Simulation summary

MACE-MPA-0 (machine-learned potential) gives Ag$_{2}$B$_{2}$SeTe$_{3}$ (C2, No. 5) (remark: without LO-TO splitting) a top optical phonon of 436 cm-1.
r2SCAN meta-GGA gives zinc molybdenum oxide (P2$_{1}$/c, No. 14) ((001)-plane biaxial strain: -1.5%) a lowest optical phonon at the zone centre (negative if imaginary) of -25.59 cm⁻¹, a mean electronic relative permittivity of 2.330 and a long-wavelength refractive index (mean over directions) of 1.526.
r2SCAN meta-GGA gives ZrTiPd (P4/nmm, No. 129) a density of states within about 0.2 eV of the Fermi level of 0.796 states/eV per atom.
r2SCAN meta-GGA gives Pb$_{7}$Sn$_{3}$ (C2/m, No. 12) ((001) biaxial strain, ε$_{∥}$ = +2%, ε$_{⊥}$ = 0) a density of states within about 0.2 eV of the Fermi level of 0.494 states/eV per atom and a mean in-plane stress, positive in tension of 1.922 GPa.
SG4 predicts that Ba$_{2}$Sr$_{2}$InGa$_{3}$Al$_{4}$ (I4mm, No. 107) has a density of states within about 0.4 eV of the Fermi level of 0.378 states/eV per atom.
AM05 gives NaAsS$_{2}$ (C2/c, No. 15) (remark: doubtful) a mean electronic relative permittivity of 7.480 and a long-wavelength refractive index (mean over directions) of 2.735.
AM05 gives MgCdTe$_{2}$ (P-4m2, No. 115) ((001)-plane biaxial strain: +1.2%) a calculated smallest direct gap of 1.410 eV.
HSE06+BSE predicts that wurtzite boron nitride (under uniaxial strain of -1.2% in the [1-100] direction) has a binding energy of the lowest direct exciton of 0.534 eV and a refractive index at 589 nm with excitons of 2.192. In the lab, unstrained BN (hBN, P63/mmc) shows an exciton binding energy of 149 meV (single crystal, optical absorption and cathodoluminescence). In the lab, unstrained BN (zinc blende, F-43m) shows a refractive index of 2.1 (300 K, infrared).
DD-r²SCANH predicts that ScAlN$_{2}$ (P4/mmm, No. 123) ((001) biaxial strain, ε$_{∥}$ = +2.4%, ε$_{⊥}$ = 0) has a calculated band gap of 1.94 eV.
r2SCAN meta-GGA gives Li$_{5}$Zn$_{4}$ (P-3m1, No. 164) a density of 3.751 g/cm³, a mean distance to the nearest neighbour of 2.624 Å, a lattice constant a of 4.321 Å, a lattice constant c of 8.109 Å and a mean distance from the Zn site to its 14 nearest neighbours of 2.833 Å.
AM05 predicts that ZrTi$_{2}$MoGe$_{2}$ (P4mm, No. 99) has a density of states within about 0.2 eV of the Fermi level of 0.635 states/eV per atom.
r2SCAN meta-GGA predicts that HfZr2TiO8 (I-42m) (+1% biaxial strain in the (001) plane) has a volume of 11.2 Å³/atom.
r2SCAN meta-GGA predicts that NaAuSe (F-43m, No. 216) (with the lattice vectors of NaAgSe) has a calculated band gap of 0.00 eV.
HSE06 hybrid DFT predicts that NaScSe$_{2}$ (P-3m1, No. 164) has a calculated band gap of 2.23 eV.
r2SCAN meta-GGA predicts that FePdNi (I4mm) (remark: without LO-TO splitting) has a top optical phonon of 273 cm-1.
DFT-LDA gives ScYO$_{2}$ (R-3m, No. 166) (remark: without LO-TO splitting) a top optical phonon of 632 cm-1.
HSE06 hybrid DFT predicts that zinc indium selenide (P-42m, No. 111) ((001)-plane biaxial strain: +1%) has a calculated band gap of 1.78 eV. Measurements on unstrained ZnIn2Se4 (phase not stated) find a band gap of 1.82 eV (one of three discrepant reported values).
DFT (PBEsol) predicts that La$_{2}$NiP$_{2}$ (I4/mmm, No. 139) ((100)-plane biaxial strain: +3%) has a density of states within about 0.2 eV of the Fermi level of 0.299 states/eV per atom, an energy relative to the unstrained cell of 16.16 meV/atom and a mean in-plane stress, positive in tension of 3.540 GPa.
DSH gives Mg$_{2}$Cd$_{3}$S$_{4}$Se (R3m, No. 160) ((10-10) biaxial strain, ε$_{∥}$ = +1.5%, ε$_{⊥}$ = 0) a calculated band gap of 2.61 eV.
SCAN gives AuBiOSe (Cmme, No. 67) (with the lattice vectors of AuBiOS) a density of states within about 0.2 eV of the Fermi level of 0.039 states/eV per atom.
r²SCAN+SOC gives CaHfBi$_{2}$ (C2/m, No. 12) a calculated band gap of 0.00 eV.
DFT-LDA gives In$_{3}$AlN$_{2}$As$_{2}$ (Cm, No. 8) an energy of formation of -0.16 eV/atom.
DFT (PBEsol) predicts that CuPt-ordered GaAlAs$_{2}$ has a calculated smallest direct gap of 0.816 eV.
HSE06 hybrid DFT gives Cs$_{2}$PbSe$_{2}$O$_{8}$ (R-3m, No. 166) a calculated band gap of 5.19 eV.
DFT (PBEsol) predicts that ZrMoN (P31m, No. 157) has an elastic constant C33 of 419.5 GPa, an elastic constant C44 of 137.3 GPa, a Poisson's ratio (Hill average) of 0.268, a longitudinal speed of sound in a polycrystal of 7.245 km/s, a transverse speed of sound in a polycrystal of 4.081 km/s and an elastic Debye temperature of 568.1 K.
r²SCAN+SOC gives Sc$_{4}$Sb$_{3}$S (Cmmm, No. 65) a density of states within about 0.2 eV of the Fermi level of 0.316 states/eV per atom.
r2SCAN meta-GGA predicts that Na$_{2}$HgBr$_{4}$ (Cmmm, No. 65) has a static permittivity of 7.5.
WC gives CsNaMg$_{2}$As$_{2}$ (P4mm, No. 99) a mean electron mass of 0.13 m_e.
HSEsol gives Ti3MoCu2 (P4/mmm) a density of states within about 0.4 eV of the Fermi level of 0.790 states/eV per atom.
r2SCAN meta-GGA gives thortveitite (Sc2Si2O7) (C2/m) (+2.4% biaxial strain in the (001) plane, other dimensions held) a mean distance to the nearest neighbour of 1.727 Å, a shortest distance from O to its first shell of neighbours of 1.624 Å and a longest distance from O to its first shell of neighbours of 1.645 Å.
rVV10 gives VSn$_{2}$S$_{3}$Se$_{3}$ (R3, No. 146) ((0001)-plane biaxial strain: +2.4%) a lowest optical phonon at the zone centre (negative if imaginary) of 51.39 cm⁻¹.
PET-OMAD-S (machine-learned potential) predicts that YTi$_{2}$AlC (P4/mmm, No. 123) has a shear modulus (Hill average) of 81.23 GPa, a Young's modulus (Hill average) of 197.1 GPa, a highest zone-centre vibration of the computed cell of 579.7 cm⁻¹, a Poisson's ratio (Hill average) of 0.213, a longitudinal speed of sound in a polycrystal of 7.108 km/s and a transverse speed of sound in a polycrystal of 4.290 km/s.